DFT results

- the reaction Ru(Me-amd)2(CO)2* → Ru(CH3NC(CH3)NCH2)(Me-amd)(CO)2* + H* on Ru(0001), Me-amd: N,N'-dimethylacetamidinate: harmonic transition-state theory on RPBE//rev-vdW-DF2 log10 of the forward rate constant in s⁻¹ (200 °C) 9.3, log10 of the forward rate constant in s⁻¹ (300 °C) 10.0, log10 of the forward rate constant in s⁻¹ (400 °C) 10.5, log10 of the backward rate constant in s⁻¹ (300 °C, per site at unit coverages) 5.6, log10 of the reaction probability per collision from the gas (300 °C) -8.0
- O transfer from adsorbed HCHO to the surface, leaving adsorbed CH₂, on Ir(111) already bearing 1.9 MeCp ligands per square nanometer, surface cell area 1.61 nm²: harmonic transition-state theory on rev-vdW-DF2 (remark: this method missed its lab check on clean surfaces' barriers) log10 of the forward rate constant in s⁻¹ (200 °C) 2.9, log10 of the forward rate constant in s⁻¹ (300 °C) 4.7, log10 of the forward rate constant in s⁻¹ (400 °C) 6.0
- dissociation of adsorbed cyclo[CH(O)CHCHCHCH] into cyclo[CCHCH(O)CHCH]* and H* on Rh(100): harmonic transition-state theory on optB88-vdW//rev-vdW-DF2 (remark: the same calculation in rev-vdW-DF2 missed its lab check on barriers) log10 of the forward rate constant in s⁻¹ (200 °C) 4.3, log10 of the forward rate constant in s⁻¹ (300 °C) 5.9, log10 of the forward rate constant in s⁻¹ (400 °C) 7.0, log10 of the backward rate constant in s⁻¹ (300 °C, per site at unit coverages) 9.0